First-principles data

## triclinic SnGe2SiO8 (P-1, No. 2), biaxially strained by +2% in the (001) plane
PBEsol results
ΔE vs. the undeformed cell: 9.057 meV per atom
average in-plane stress (σxx + σyy)/2 (tensile > 0): 7.197 GPa

## wurtzite CdTe (P63mc), +3% biaxial strain in the (0001) plane, other dimensions held
Stillinger-Weber (force field) results
ΔE vs. the undeformed cell: 12.50 meV per atom
average in-plane stress (σxx + σyy)/2 (tensile > 0): 1.851 GPa